Calculated properties

Within HSE06 (partly with r²SCAN force constants) + T-matrix and Boltzmann transport, Mn on Si's site in diamond cubic Si in Fd-3m (charge +1, 2 unpaired electrons, no free-carrier scattering, 1e20 defects/cm³) (remark: the same calculation in r2SCAN missed its lab check on dopants that give free carriers; leaves out scattering by the defect's spin or reorientation; from a small supercell, whose images affect the defect strongly) is found to have a mean phonon-defect scattering rate from the mass change alone (1 THz) of 0.025 ns⁻¹, a mean phonon-defect scattering rate from the mass change alone (1.5 THz) of 0.14 ns⁻¹, a mean phonon-defect scattering rate from the mass change alone (2 THz) of 0.56 ns⁻¹, a mean phonon-defect scattering rate from the mass change alone (3 THz) of 7.3 ns⁻¹, a mean phonon-defect scattering rate from the mass change alone (4 THz) of 39 ns⁻¹ and a mean phonon-defect scattering rate from the mass change alone (6 THz) of 23 ns⁻¹.
a single gas-phase pair of neutral Ta and Hg atoms (lowest electronic state identified) was studied in scalar-relativistic r²SCAN, where its highest occupied orbital energy (1.6 Å apart) equals -4.18 eV, its highest occupied orbital energy (1.8 Å apart) equals -3.86 eV, its highest occupied orbital energy (2 Å apart) equals -3.57 eV, its highest occupied orbital energy (2.2 Å apart) equals -3.42 eV, its highest occupied orbital energy (2.4 Å apart) equals -3.34 eV and its highest occupied orbital energy (2.6 Å apart) equals -3.28 eV.
Within PBE0-D3(BJ) on r²SCAN+rVV10 geometries, the reaction Al-N + NH3 → Al-NH2 + H-N of one molecule with one Al-N bond in amorphous-phase Al3O3N (for a single site chosen for its low-energy transition state, bond length 2.04 Å, the Al under attack bound to 1 O and 3 N and the departing N to 4 Al, Al–N–Al angles to the bond 107°, 110° and 112°) (remark: barely checked against measurements; a learned potential made the glass; other bonds change too; probably about 0.2 eV too low, to judge by coupled cluster on molecules; the search is unsure in glasses with a metal; includes the molecule's move from another atom, where it may react more easily; next to no barrier is left with zero-point energy) is found to have an activation barrier (from the molecule's lowest state beside the bond) of 0.07 eV.
Within ωB97M-V/C-PCM//B3LYP-D4, the aqueous cleavage of the Zn-O bond of Zn(OH)(H2O)2-OSn(OH)3 (a cluster model of an oxide of In, Ga, Zn or Sn, such as IGZO or ITO) by water (3 further explicit waters, in pure water, hydrolysis) (remark: this method missed its lab check; includes the metal's uptake of water; the metal may hold too few waters; forms with a further bridge, which can be much lower, were left out) is found to have a Gibbs energy of the reactant complex relative to the separated reactants (25 °C) of -109.3 kJ/mol, a Gibbs energy of the transition state relative to the separated reactants (Zn-O breaks, 25 °C) of -69.9 kJ/mol and a Gibbs energy of the product complex relative to the separated reactants (25 °C) of -79.7 kJ/mol.
wurtzite AlN with silicon substituted on 6.25% of cation sites and a compensating cation-vacancy concentration of 2.08% of cation sites ((0001)-oriented film at +3% epitaxial strain, biaxial, one Al44Si3N48 special quasirandom structure, uniform switching through the hexagonal layered (h-BN-type) phase) was studied in r²SCAN+rVV10 (remark: this method missed its lab check; real films switch at far lower fields), where its intrinsic coercive field from the path's steepest slope (forward) equals 23.5 MV/cm and its intrinsic coercive field from the path's steepest slope (backward) equals 23.5 MV/cm.
Ti on Si's site near the interface of nitrided SiO2 on the polar faces of 4H-SiC (3.1 Å into the 4H-SiC from interface 1, the Si face, (0001), of 4H-SiC against nitrided SiO2) was studied in HISS (remark: one site in one model; shallow levels aren't counted), where its stable charge with the Fermi level at the VBM of 4H-SiC equals 0.00 e and its stable charge with the Fermi level at the CBM of 4H-SiC equals -1 e.
Within rev-vdW-DF2, Al(CH3)2 adsorbed on the Al-terminated Al3Ti(110) surface precovered with 17.1 Al atoms/nm² (cell cross-section 1.4 nm^2) is found to have a net Bader charge on the adsorbate of 0.03 e, a work function change on adsorption of 0.00 eV and a highest harmonic wavenumber of the adsorbate of 3011 cm-1.
Within r²SCAN+rVV10, the reaction Si-H + CH3OH → Si-OCH3 + H2 of one molecule with one Si-H bond in a-SiC:H with 42 at.% H (modeled as Si40C44H60) (for one typical Si–H bond of length 1.49 Å, with Si bound to 1 H and 3 C and the departing H bound to 1 Si) (remark: the glass is a bond-switching model) is found to have a zero-point correction to the energy of the molecule beside the bond before it reacts (relative to the free gas and the empty glass) of 0.09 eV, a zero-point correction to the transition-state energy (relative to the free gas and the empty glass) of -0.04 eV and a zero-point correction to the reaction energy (from the free gas and the empty glass, with the by-product removed to the gas) of -0.14 eV.
the formation of ZnCl(OH)(H2O)2 and TeH2 from HCl and Zn(OH)(TeH)(H2O)2 in aqueous solution (undissociated species, c = 1 mol/L, pure H2O as implicit solvent only) was studied in PBE0-D3(BJ)/SMD//B3LYP-D4 (remark: checked against only a few measurements), where its Gibbs energy of reaction at 25 °C equals -30.4 kJ/mol.
Within HSE06, substitutional Si on the Ga site near the interface of Al2O3 on cation-terminated In0.5Ga0.5As(001) (3.7 Å beneath interface 1 in In0.5Ga0.5As, upper cation-terminated (001) In0.5Ga0.5As–Al2O3 interface) (remark: one site in one model; one charge is only metastable; includes a wider rearrangement of the stack; this method missed its lab check) is found to have a transition level above valence band of In0.5Ga0.5As (+1/0) of 1.27 eV, a transition level above valence band of In0.5Ga0.5As (+1/-1) of 1.15 eV and a transition level above valence band of In0.5Ga0.5As (0/-1) of 1.02 eV.
Within PBEsol ΔSCF on r²SCAN+rVV10 geometries, a C atom (bonded to H, 2 C and Ru; one of 4 alike) of intact adsorbed tricarbonyl(1,3-cyclohexadiene)ruthenium on Mo(110) with half a monolayer of O adsorbed at three-fold hollows in a (2×1) pattern (surface coverage 0.89 nm⁻²) (remark: not checked against measurements; a bond of the surface opens) is found to have a core-level C 1s binding-energy shift (relative to C bonded to H, 2 C and Ru in gaseous Ru(chd)(CO)3, a mean over 4 such atoms, after adding the adsorbate-free surface's work function) of -1.28 eV.
An O vacancy with added 2 H (charge +2; 1.1 Å into the amorphous SiO2 from the interface; nearest its centre are H at 1.3 Å, In at 1.4 Å and O at 1.6 Å) in a stack of a-SiO2 on a-InGaZnO4 (model 2) was studied in PBEsol on HSE06 geometries (remark: atoms' shifts narrowly missed their lab check; one small model of the interface), where its initial-state O 1s binding-energy shift caused by the defect (one atom 2.6 Å from the defect's centre) equals 1.60 eV, its initial-state O 1s binding-energy shift caused by the defect (one atom 3.1 Å from the defect's centre, the lower in value of 2 sorts there) equals 0.97 eV, its initial-state O 1s binding-energy shift caused by the defect (one atom 3.1 Å from the defect's centre, the higher in value of 2 sorts there) equals 1.53 eV, its initial-state O 1s binding-energy shift caused by the defect (one atom 3.3 Å from the defect's centre) equals 0.72 eV, its initial-state O 1s binding-energy shift caused by the defect (one atom 3.4 Å from the defect's centre) equals 2.03 eV and its initial-state O 1s binding-energy shift caused by the defect (one atom 3.6 Å from the defect's centre) equals 1.01 eV.
A Zn atom (bonded to 4 O; 3.27 Å from the defect) at an O vacancy (charge 0; the missing O was bonded to 3 In; nearest metals In at 1.4 Å, In at 2.1 Å, In at 2.2 Å, Ga at 3.1 Å and Zn at 3.3 Å) in amorphous 2:3:1 indium-gallium-zinc oxide was studied in HSE06 on r²SCAN geometries (remark: such values missed their lab check; a learned potential made the glass), where its quadrupole coupling C_Q of ⁶⁷Zn equals 26.4 MHz.
Within DLPNO-CCSD(T)/CBS//B3LYP-D4 plus ωB97M-V/SMD solvation, the aqueous cleavage of the Si-Si bond of SiH(NH2)2-SiH3 (a cluster model of silicon-rich nitride) by F⁻ (with 3 extra explicit water molecules and 1 M etchant, via an associative route) (remark: this method missed its lab check) is found to have a Gibbs energy of the reactant complex relative to the separated reactants (25 °C) of 39.9 kJ/mol, a Gibbs energy of the first transition state relative to the separated reactants (Si-F forms, 25 °C) of 48.2 kJ/mol, a Gibbs energy of the first intermediate relative to the separated reactants (adduct, 25 °C) of 37.1 kJ/mol, a Gibbs energy of the second transition state relative to the separated reactants (Si-Si breaks, 25 °C) of 61.5 kJ/mol, a Gibbs energy of the second intermediate relative to the separated reactants (with the bond broken and a new group on the center, 25 °C) of 41.0 kJ/mol and a Gibbs energy of the third transition state relative to the separated reactants (H transfer, 25 °C) of 66.5 kJ/mol.
Within transition-state theory with Eckart tunneling on ωB97M-V//ωB97X-D3(BJ), the gas-phase addition MoO2(acac)2 + CH3OH → MoO(CH3O)(acac)2(OH) (acac: acetylacetonate) (remark: not checked against measurements; part of the path wasn't followed, so the barrier may be higher; may be far slower at low pressure) is found to have a log10 of the rate constant in cm³ molecule⁻¹ s⁻¹ (100 °C, high-pressure limit) of -28.4, a log10 of the rate constant in cm³ molecule⁻¹ s⁻¹ (200 °C, high-pressure limit) of -25.7, a log10 of the rate constant in cm³ molecule⁻¹ s⁻¹ (300 °C, high-pressure limit) of -23.9 and a log10 of the rate constant in cm³ molecule⁻¹ s⁻¹ (400 °C, high-pressure limit) of -22.6.
Dissolved Li in Mo2C in Pbcn (rich limits set by the pure elements or spontaneous vacancies, ignoring other compounds) was studied in optB86b-vdW on r²SCAN geometries (remark: not checked against measurements), where its equilibrium activation energy of diffusion as an interstitial, from its most stable site (Mo-rich) equals 3.58 eV and its equilibrium activation energy of diffusion as an interstitial, from its most stable site (C-rich) equals 3.86 eV.